Calculated properties

Calculations on trigonal ZrNb₂C₃ [P3̄m1] with anisotropic Eliashberg theory in r²SCAN yield a superconducting temperature by anisotropic Eliashberg theory in r2SCAN of 12.1 K.
With anisotropic Eliashberg theory in r²SCAN, we obtain for rhombohedral LiMo₃N₄ [R3m] a superconducting temperature by anisotropic Eliashberg theory in r2SCAN of 9.0 K.
With anisotropic Eliashberg theory in r²SCAN, we obtain for orthorhombic Tm₃S₄ [Cmmm] a superconducting temperature by anisotropic Eliashberg theory in r2SCAN of 0.1 K.
With anisotropic Eliashberg theory in r²SCAN, we obtain for rhombohedral Ti₄SiC₃ [R3̄m] a superconducting temperature by anisotropic Eliashberg theory in r2SCAN of 0.0 K.
With anisotropic Eliashberg theory in r²SCAN, we obtain for rhombohedral Ti₃Nb₉AlSb₃ [R3] a superconducting temperature by anisotropic Eliashberg theory in r2SCAN of 17.1 K.
With anisotropic Eliashberg theory in r²SCAN, we obtain for ZrTa5C5 [C2/m] a superconducting temperature by anisotropic Eliashberg theory in r2SCAN of 1.2 K.
Calculations on orthorhombic Cu₂Ge [Pnma] with anisotropic Eliashberg theory in r²SCAN yield a superconducting temperature by anisotropic Eliashberg theory in r2SCAN of 1.5 K.
Calculations on Zr2Nb2C3O [R-3m] with anisotropic Eliashberg theory in r²SCAN yield a superconducting temperature by anisotropic Eliashberg theory in r2SCAN of 9.5 K.